Calculated properties

We ran B2GP-PLYP-D3(BJ)//ωB97X-D3(BJ) on gaseous Al(OMe) (name: methoxoaluminium) (remark: not checked against measurements) and found that its IP_vert is 8.74 eV and its AIE is 8.62 eV.

We ran ωB97M-V//ωB97X-D3(BJ) on gaseous Fe(PF3)2 (name: bis(trifluorophosphine)iron) (remark: not checked against measurements) and found that its IP_vert is 7.38 eV, its AIE is 6.12 eV, its electron affinity (vertical) is 1.15 eV, its adiabatic electron affinity (AEA) is 1.41 eV and its vertical photodetachment energy of the anion is 1.64 eV.

When gaseous BaH (name: barium monohydride) is calculated with r²SCAN-D4//ωB97X-D3(BJ) (remark: not checked against measurements), the IP_vert is 4.75 eV, the AIE is 4.72 eV, the electron affinity (vertical) is 0.63 eV, the adiabatic electron affinity (AEA) is 0.65 eV and the vertical photodetachment energy of the anion is 0.67 eV.

When gaseous Rh(thd) (name: (2,2,6,6-tetramethyl-3,5-heptanedionato)rhodium) is calculated with r²SCAN-D4//ωB97X-D3(BJ) (remark: not checked against measurements; a ground state's spin is unsure), the IP_vert is 6.59 eV, the AIE is 6.50 eV, the electron affinity (vertical) is 0.79 eV, the adiabatic electron affinity (AEA) is 0.84 eV and the vertical photodetachment energy of the anion is 1.04 eV.

We ran PBE0-D3(BJ)//ωB97X-D3(BJ) on gaseous Rh(SiH3)(CO)4 (name: tetracarbonyl(silyl)rhodium) (remark: not checked against measurements) and found that its IP_vert is 8.96 eV, its AIE is 8.01 eV, its adiabatic electron affinity (AEA) is 1.08 eV and its vertical photodetachment energy of the anion is 2.02 eV.

When gaseous TaCl2(OEt) (name: dichloro(ethoxo)tantalum) is calculated with r²SCAN-D4//ωB97X-D3(BJ) (remark: not checked against measurements), the IP_vert is 6.78 eV, the AIE is 6.66 eV, the electron affinity (vertical) is 0.43 eV, the adiabatic electron affinity (AEA) is 0.69 eV and the vertical photodetachment energy of the anion is 0.99 eV.

When gaseous Al(iPr)Cl2 (name: dichloro(isopropyl)aluminium) is calculated with PBE0-D3(BJ)//ωB97X-D3(BJ), the IP_vert is 9.79 eV and the AIE is 8.83 eV.

We ran r²SCAN-D4//ωB97X-D3(BJ) on gaseous GeMe3(NH2) (name: aminotrimethylgermane) (remark: not checked against measurements) and found that its IP_vert is 8.68 eV and its AIE is 8.17 eV.

We ran CCSD(T)//ωB97X-D3(BJ) on gaseous GaBrI (name: bromoiodogallium) (remark: not checked against measurements) and found that its IP_vert is 8.43 eV, its AIE is 7.55 eV and its adiabatic electron affinity (AEA) is 3.18 eV.

When gaseous SiMe(NH2)2 (name: diamido(methyl)silicon) is calculated with PBE0-D3(BJ)//ωB97X-D3(BJ) (remark: not checked against measurements), the IP_vert is 6.83 eV, the AIE is 5.47 eV, the electron affinity (vertical) is 0.04 eV, the adiabatic electron affinity (AEA) is 0.62 eV and the vertical photodetachment energy of the anion is 1.50 eV.

When gaseous NCl3 (name: nitrogen trichloride) is calculated with r²SCAN-D4//ωB97X-D3(BJ) (remark: this method's mean absolute error is over its lab check's limit), the IP_vert is 10.12 eV.

When gaseous Nb(NtBu)Cl (name: (tert-butylimido)chloroniobium) is calculated with B2GP-PLYP-D3(BJ)//ωB97X-D3(BJ) (remark: not checked against measurements), the IP_vert is 6.94 eV, the AIE is 6.69 eV and the electron affinity (vertical) is 0.93 eV.